Compound & Theory & Net magnetic moment [μB per atom] \\
\hline
orthorhombic inverse perovskite Sr3SiO & r2SCAN+rVV10 & 0.0 \\